DFT results

WMo3Se7Te in Pm, neutral Mo vacancy (next to 6 Se), 24-atom cell / DFT (LDA) (remark: doubtful) / total magnetic moment per cell: 0.035 μB
Ag2P2O7 in C2/m, neutral O vacancy (site 2 of 3), 33-atom cell, from the pure elements / mBEEF (remark: doubtful: it includes the strain energy of another functional's geometry) / E_form: 3.12 eV
orthorhombic Pt5In2Ga in Pbam, orthorhombic / DFT (LDA) (remark: doubtful: it includes the strain energy of another functional's geometry) / formation energy from the elements: -0.48 eV atom⁻¹
orthorhombic KNa2P(010) surface in Pmmn, orthorhombic, 9.6 Å film / r2SCAN+D3(BJ) / surface formation energy: 0.46 J/m2
orthorhombic Ta5MoPt10 in Immm, orthorhombic / DFT-PBEsol / average DOS within approximately ±0.4 eV of the Fermi level: 0.601 states/eV per atom / G_VRH: 118.2 GPa / Young's modulus (Voigt–Reuss–Hill average): 310.7 GPa / frequency of the highest optical mode at Γ in the computed cell: 240.0 cm-1 / excess enthalpy over a mechanical mixture of Cmmm Mo3Pt5 and Cmmm Ta3Pt5: -57.28 meV/atom / Poisson's ratio (Hill): 0.315
tetragonal ZrTaSi(001) surface in I4/mmm, tetragonal, 21.9 Å film / DFT-HSE06 / average DOS within approximately ±0.2 eV of the Fermi level: 0.432 states/eV per atom
β-InSe in P63/mmc, hexagonal, substitutional Al on the Se site, 1 in 16 / r2SCAN+D3(BJ) / ΔE_sub: 3.73 eV
Ba2Au3Zn4Sn in C222, Cd substituting for Zn (site 2 of 3), 1 in 12 / DFT-HSE06 / ΔE_sub: 0.07 eV
NaTlO2 in I41/amd, (101) surface, 12.8 Å film / DFT-PBEsol / ionisation energy: 4.78 eV
hexagonal BaNi2Ge(10-10) surface in P63/mmc, hexagonal, 10.7 Å film / PET-OMat-S (machine-learned potential) / surface formation energy: 1.08 J/m2
MnRuNiAl in F-43m, (110) surface, 4.1 Å film / DFT-PBEsol / calculated band gap Eg: 0.00 eV
tetragonal BaSc4Al5 in P4/mmm, tetragonal, substitutional Zn on the Al site (site 3 of 3), 1 in 20 / SevenNet-0 (machine-learned potential) / ΔE_sub: 0.14 eV
triclinic Sc5TeSe5 in P-1, triclinic, neutral Se vacancy (site 1 of 3), 33-atom cell / DFT-PBEsol / average DOS within approximately ±0.4 eV of the Fermi level: 0.567 states/eV per atom
monoclinic HfTi3CrN4 in Cm, monoclinic / DFT-r2SCAN / formation energy from the elements: -1.58 eV atom⁻¹
MgScPdNi in F-43m, neutral Ni vacancy, 32-atom cell, from the pure elements / DFT-HSE06 (remark: doubtful: it includes the strain energy of another functional's geometry) / E_form: 0.71 eV
monoclinic La3FeAu(010) surface in C2/m, monoclinic, 5.7 Å film / DFT-HSE06 / magnetic moment per atom: 0.06 μB/atom
rhombohedral LaRuCo2(11-20) surface in R3m, rhombohedral, 4.1 Å film / DFT-HSE06 / calculated band gap Eg: 0.00 eV
monoclinic Cu2InAlO4 in P2/m, monoclinic, substitutional N on the O site (next to 1 Al, 1 Cu and 2 In), 1 in 16 / DFT-PBEsol / ΔE_sub: 3.84 eV
tetragonal Y5CuTe4(110) surface in I4/m, tetragonal, 13.4 Å film / PET-OMat-S (machine-learned potential) / surface formation energy: 0.50 J/m2
rhombohedral K2OsRuO6 in R-3m, rhombohedral / PET-OMat-S (machine-learned potential) / G_VRH: 85.11 GPa / Young's modulus (Voigt–Reuss–Hill average): 215.5 GPa / c11: 266.8 GPa / c12: 95.69 GPa / c13: 98.68 GPa / c33: 261.9 GPa
monoclinic ScMnF5 in C2/c, monoclinic, neutral F vacancy (site 1 of 3), 28-atom cell, from the pure elements / DFT-r2SCAN / E_form: 6.57 eV
tetragonal Ti2WSi2 in P4/mbm, tetragonal / DFT-r2SCAN / speed of sound (shear waves, polycrystal): 4.098 km/s / elastic-constant Debye temperature TD: 551.9 K
ilmenite-type NiTiO3, substitutional Cd on the Ni site, 1 in 8 / DFT-PBEsol (remark: not the ground state) / total magnetic moment per cell: 14 μB / largest local magnetic moment (spin contribution): 1.515 μB
tetragonal Zn3Al in P4/mmm, tetragonal / DFT-PBEsol / lowest ω_opt(Γ) (< 0 if imaginary): 67.88 cm-1